| crystal | symmetry | system | functional | result |
|---|---|---|---|---|
| Sn2GeSi2 | C2/m | In substituting for Ge, 1 in 6 | DFT-r2SCAN | lattice parameter a 7.244 angstrom; lattice constant b 4.183 angstrom; cell parameter along the c axis 17.69 angstrom; mean distance between the dopant and its 4 nearest neighbours 2.673 angstrom; relative variation of the volume per atom 1.249 % |
| beta-As2Te3 | - | silicon substituting for arsenic, 1 in 14 | r²SCAN+D3(BJ) | lattice parameter a 4.028 angstrom; cell parameter along the c axis 29.82 angstrom; mean distance between the dopant and its 6 nearest neighbours 2.808 angstrom; relative variation of the volume per atom -0.659 % |
| Ruddlesden-Popper Ba2ZrO4 | I4/mmm | Ge substituting for O (next to 1 Zr), 1 in 20 | DFT-r2SCAN | lattice parameter a 4.217 angstrom; cell parameter along the c axis 13.90 angstrom; mean separation between the doped site and its nearest neighbour (NN) 2.809 angstrom; relative variation of the volume per atom 4.229 % |
| Pt3In8Ga | Pm-3m | - | DFT-r2SCAN | lattice parameter a 6.448 angstrom |